## Ta4VW in C2/m
PBEsol results
atomic volume: 17 A^3/atom

## Ta$_2$MoO$_8$ in No. 35, external pressure of 10 GPa
PBEsol results
electron effective mass m*: 0.60 m_e

## zinc-blende CuCl in No. 216
r²SCAN results
G$_H$: 9.72 GPa
polycrystalline Young's modulus (Hill): 27.61 GPa
c$_{11}$: 63.51 GPa
c$_{12}$: 53.80 GPa
c$_{44}$: 15.44 GPa
observed: shear modulus = 8.9 GPa, Young's modulus = 24.8 GPa, C11 = 45.5 GPa (cubic), C12 = 36.3 GPa (cubic, single crystal, 298 K), C44 = 14.5 GPa (cubic)

## RuP in No. 71
r²SCAN results
bulk modulus: 218 GPa